Simulation summary

crystal & system & functional & computed direct band gap [eV] & experiment \\
\hline
diamond (C) & -0.5% equibiaxial strain in (111) & HSE06@PBE & 6.856 & unstrained C (diamond, Fd-3m): smallest direct gap = 7.3 eV (Γ25'v to Γ15c) \\